{"compound": "C16H6Cl2N4", "space_group": "No. 14", "system": "pressure: 3 GPa", "method": "HSE06+D3(BJ)", "electron band mass [m0]": 1.74}
{"compound": "SiSb2Te4", "space_group": "No. 166", "system": "20% unlike-species pairs, R-3m ordering", "method": "r2SCAN+rVV10", "calculated VBM–CBM gap [eV]": 0.00}
{"compound": "Ge3Si4C3", "space_group": "No. 8", "system": "pressure: 8 GPa", "method": "r2SCAN+rVV10", "calculated VBM–CBM gap [eV]": 0.00}
{"compound": "Cd4Sb2Se", "space_group": "No. 139", "system": "at the lattice parameters of Cd4Sb2S", "method": "r2SCAN meta-GGA", "calculated VBM–CBM gap [eV]": 0.00}